{"compound": "CoNi2Si6", "space_group": "I4/mmm", "system": "(100) surface, 7.6 Å film", "method": "DFT (PBE)", "WF [eV]": 4.88}
{"compound": "InSc3GaYN6", "space_group": "Cm", "method": "PET-OMAD-S (machine-learned potential)", "heat of formation [eV atom⁻¹]": -1.30}
{"compound": "LuAl3O6", "space_group": "Cm", "method": "DFT (PBE)", "cell volume per atom [Å^3/atom]": 11.0}
{"compound": "Hf3Nb2C5", "space_group": "C2/m", "system": "neutral C vacancy (site 2 of 3), 30-atom cell", "method": "DFT (r2SCAN)", "mean radial displacement of the defect's first coordination shell (positive outward) [Å]": 0.091, "displacement d_max of the most displaced host atom [Å]": 0.091}
{"compound": "LuYSi2O7", "space_group": "C2", "method": "DFT (r2SCAN)", "heat of formation [eV atom⁻¹]": -3.54}
{"compound": "Hf3CN2", "space_group": "Immm", "method": "LAK", "remark": "doubtful: it includes the strain energy of another functional's geometry", "heat of formation [eV atom⁻¹]": -1.64}
{"compound": "PdPt2IrSi4", "space_group": "Pm", "system": "neutral V(Pd) defect, biaxially strained by +2% in the (001) plane (ordered-cell indices), supercell of 32 atoms, chemical potentials of the pure elements", "method": "DFT (PBE)", "E_f [eV]": 2.19}
{"compound": "rhombohedral lanthanum aluminate", "method": "DFT (PBEsol)", "remark": "doubtful: it includes the strain energy of another functional's geometry", "heat of formation [eV atom⁻¹]": -3.50, "lab value": "formation enthalpy = -3588 kJ/mol for La2Al2O6 (298 K)"}
{"compound": "Mn2SSe", "space_group": "C2/m", "system": "+3.6% in-plane biaxial strain, (11-20)-oriented (pseudocubic {110})", "method": "DFT (PBEsol)", "remark": "not the ground state", "density of electronic states g(E) within roughly 0.4 eV on either side of the Fermi level [states/eV per atom]": 0.588, "spin polarisation near the Fermi level [%]": -15.00, "largest local spin magnetic moment μ_spin [Bohr magnetons]": 3.878}
{"compound": "CuNiCo", "space_group": "I4mm", "method": "DFT (PBE)", "heat of formation [eV atom⁻¹]": 0.06}
{"compound": "Ga2TeS", "system": "two-dimensional (2D) nanosheet", "method": "hybrid DFT (HSE06)", "remark": "doubtful", "electron affinity χ [eV]": 3.50}
{"compound": "iron tetraboride(010) slab", "space_group": "Pnnm", "system": "7.9-Å-thick slab", "method": "DFT (PBEsol)", "remark": "doubtful", "WF [eV]": 5.83}
{"compound": "TiHf2S6", "space_group": "C2/m", "method": "r2SCAN+D3(BJ)", "lattice parameter a [Å]": 13.15, "b-axis length [Å]": 3.557, "unit cell dimension c [Å]": 8.465, "ρ [g/cm³]": 5.200, "⟨dNN⟩ [Å]": 2.473, "β (conventional cell) [degrees]": 105.5}
{"compound": "TiSi2O6", "space_group": "C222", "system": "N(O) defect (next to 2 Si), with 16.7% nitrogen", "method": "PBE+U", "net magnetic moment of the simulation cell (spin only) [Bohr magnetons]": 1, "largest local spin magnetic moment μ_spin [Bohr magnetons]": 0.519}
{"compound": "Cu2HgSiSe4", "space_group": "I-4", "method": "rVV10", "calculated gap between the highest occupied and lowest unoccupied levels [eV]": 0.000}
{"compound": "Mo4Ti(110) slab", "space_group": "I4/m", "system": "5.0-Å-thick slab", "method": "DFT (PBE)", "density of electronic states g(E) within roughly 0.2 eV on either side of the Fermi level [states/eV per atom]": 0.965}
{"compound": "Ga3P2As", "space_group": "Imm2", "system": "(010) surface, 11.7 Å film", "method": "DFT (PBEsol)", "surface energy γ [J/m^2]": 0.87}
{"compound": "SnGe3Se2Te2", "space_group": "Pm", "method": "SevenNet-l3i5 (machine-learned potential)", "heat of formation [eV atom⁻¹]": -0.20}
{"compound": "MoTi4N5", "space_group": "C2/m", "system": "neutral V(N) defect (next to 2 Mo and 4 Ti), 30-site supercell", "method": "DFT (r2SCAN)", "mean radial displacement of the defect's first coordination shell (positive outward) [Å]": -0.056, "displacement d_max of the most displaced host atom [Å]": 0.179}
{"compound": "Sb4S3Te3", "space_group": "P1", "system": "Cl substituting for Te (site 3 of 3), 1 in 9", "method": "optB88-vdW", "remark": "doubtful: it includes the strain energy of another functional's geometry", "energy of substitution [eV]": -0.68}
{"compound": "orthorhombic nickel monosilicide(001) slab", "space_group": "Pnma", "system": "14.0-Å-thick slab", "method": "DFT (PBEsol)", "WF [eV]": 4.53, "lab value": "NiSi (Pnma): work function = 4.84 eV"}
{"compound": "AlInN2", "space_group": "P3m1", "method": "DFT (PBE)", "calculated max. energy gap near EF [eV]": 0.677, "calculated gap between the highest occupied and lowest unoccupied levels [eV]": 0.677, "lab value": "Al0.5In0.5N (alloy, wurtzite, P63mc): optical gap = 2.56 eV (film, sputtered on sapphire, degenerate n-type 10^20-10^21 cm-3, Burstein-Moss shifted)"}
{"compound": "chalcopyrite ZnGeAs2", "space_group": "I-42d", "method": "DFT (r2SCAN)", "lattice parameter a [Å]": 5.674, "unit cell dimension c [Å]": 11.21, "lab value": "a = 5.672, c = 11.153 Å (chalcopyrite, 298 K)"}
{"compound": "AuMg3(0001) slab", "space_group": "P63/mmc", "system": "4.3-Å-thick slab", "method": "r2SCAN+rVV10", "remark": "doubtful", "density of electronic states g(E) within roughly 0.2 eV on either side of the Fermi level [states/eV per atom]": 0.342}